DFT results

| Formula | System | Theory | Remark | Result |
|---|---|---|---|---|
| bare m-HfO$_{2}$($\bar{1}$11) surface | F atom (bonded to 2 Hf of the surface; F-surface Hf 2.04 to 2.53 Å) of the adsorbed product of the step WF5* → WF4* + F* (earlier: WF6 dissociates at its bond to F), surface coverage 0.76 nm⁻² | PBEsol ΔSCF on r2SCAN+rVV10 geometries | its lab check passed, but had no case like this; the product may have lower forms | F 1s binding energy (referenced to the vacuum level of the adsorbate-free surface, calibrated to one measured line) 689.31 eV |
| bare (010)-oriented β-Ga$_{2}$O$_{3}$ surface | F atom (bonded to C; F-C 1.33 Å; one of 3 alike) of intact adsorbed hexafluoroacetylacetone (enol), surface coverage 0.73 nm⁻² | PBEsol ΔSCF on r2SCAN+rVV10 geometries | its lab check passed, but had no case like this; the surface is metastable, as it has a lower form; at best metastable, as a reacted form is lower; a bond of the surface opens | F 1s binding energy (referenced to the vacuum level of the adsorbate-free surface, calibrated to one measured line) 693.72 eV |
| pristine TiN (100) facet | F atom (bonded to Ta) of intact adsorbed TaF5, surface coverage 0.86 nm⁻² | r2SCAN ΔSCF on r2SCAN+rVV10 geometries | its lab check passed, but had no case like this | F 1s core-level binding energy (CLBE, Fermi-level reference, aligned to one measured peak) 684.91 eV |
| clean (111) surface of copper | F atom (bonded to C; one of 2 alike) of intact adsorbed CF2, surface coverage 1.14 nm⁻² | PBEsol ΔSCF on r2SCAN+rVV10 geometries | its lab check passed, but had no case like this | F 1s core-level binding energy (CLBE, Fermi-level reference, aligned to one measured peak) 685.96 eV |
| (0001) face of hexagonal-phase La$_{2}$O$_{3}$ after hydroxylation, with OH at an areal density of 10.0 nm⁻² | F atom (bonded to 3 La of the surface) of reacted F2 (split into 2 × F (on La)), surface coverage 0.83 nm⁻² | r2SCAN ΔSCF on r2SCAN+rVV10 geometries | its lab check passed, but had no case like this; one of several forms of this termination; the surface is metastable, as it has a lower form; other products may be lower; a little less sure, as it converged slowly | F 1s binding energy (referenced to the vacuum level of the adsorbate-free surface, calibrated to one measured line) 687.49 eV |
| NH$_{2}$/H-terminated Si(100)-(2×1) (one of each per dimer, all NH$_{2}$ on the same side of the dimer row) | F atom (bonded to Si of the surface; one of 2 alike) of reacted SF6 (split into F4S (with no bond to the surface) and 2 × F (on Si)), surface coverage 0.85 nm⁻² | HSE06 ΔSCF on r2SCAN+rVV10 geometries | its lab check passed, but had no case like this; other products may be lower | F 1s binding energy (referenced to the vacuum level of the adsorbate-free surface, calibrated to one measured line) 689.83 eV |
| clean (111) surface of aluminum | F atom (bonded to W; F-W 1.84 Å; one of 2 alike) of intact adsorbed WF6, surface coverage 0.91 nm⁻² | PBEsol ΔSCF on r2SCAN+rVV10 geometries | its lab check passed, but had no case like this; partly dissociated, with a bond stretched by over 18%; at best metastable, as a reacted form is lower | F 1s core-level binding energy (CLBE, Fermi-level reference, aligned to one measured peak) 684.69 eV |